1. ordered W₀.₅Mo₀.₅F₃(0001) (space group R3̄), a half-occupied layer of Mo termination above 3 F: r2SCAN+U filled surface-state position with respect to the VB maximum 1.02 eV, unoccupied surface-state depth (E_c − E_ss) 1.48 eV, direction-averaged surface stress (tensile positive) -0.1 N/m
2. MnCa₅O₆(201) (space group C2/m), a half-occupied layer of Mn termination above O: r2SCAN+U filled surface-state position with respect to the VB maximum 0.16 eV, unoccupied surface-state depth (E_c − E_ss) 1.48 eV, direction-averaged surface stress (tensile positive) 0.4 N/m
3. 2H delafossite CrCuO₂(101̄1), a half-occupied layer of O termination above a half-occupied layer of CuO, a half-occupied layer of Cr, a half-occupied layer of CuO, a half-occupied layer of O and Cr: r2SCAN+U filled surface-state position with respect to the VB maximum 0.43 eV, unoccupied surface-state depth (E_c − E_ss) 0.78 eV, direction-averaged surface stress (tensile positive) 0.2 N/m
4. CaSn(BO3)2 (space group R-3), (01-12) surface, ending in half a plane of O over B, O, half a plane of O and CaSn: DFT (r2SCAN) filled surface-state position with respect to the VB maximum 0.33 eV, unoccupied surface-state depth (E_c − E_ss) 0.19 eV, direction-averaged surface stress (tensile positive) 0.5 N/m